* Sb₂Ge₂O₇ (space group C2/m): PBEsol mean atomic volume 13.3 Å^3/atom
* Hf2Nb2S5Te3 (space group Pm), As substituting for Te (site 3 of 3), 1 in 6: rVV10 ΔE_sub 0.41 eV
* ordered Cd₀.₂Hg₀.₈Se₀.₄Te₀.₆(100) (space group I4̄m2), 6.8-Å-thick slab: HSEsol calculated min. direct gap 1.092 eV
* Hg2ZnO3 (space group Cmc21), neutral Zn vacancy, 36-atom cell, from the pure elements: r2SCAN E_f 6.16 eV